c-silicon, substitutional Mo, charge 0, spin 1, about Td symmetry, nucleus: Si with 3 Si at 2.35 Å and 1 Mo at 2.45 Å, 2.45 Å from the atom with the most spin, mean of 4 alike by r²SCAN on HSE06 geometries (remark: the isotropic part lacks core polarization) => isotropic ²⁹Si hyperfine parameter A_iso 31.1 MHz, anisotropic ²⁹Si hyperfine constant b (A∥ = a + 2b) 1.22 MHz